HSE06 + transition-state theory with r2SCAN prefactors predicts that O-vacancy defect in low-density a-InGaZnO$_{4}$ (4.75 g cm⁻³) (mean across samples) (remark: a learned potential made the glass; not checked against measurements) has an activation energy of the defect's diffusivity (charge +2, 100 to 400 °C) of 1.61 eV.